ordered Hf0.5Ti0.5In0.5Al0.5 in P4mm, neutral In monovacancy, supercell size: 32 atoms; r²SCAN; electronic density of states near the Fermi level (within about 0.4 eV): 0.744 states/eV per atom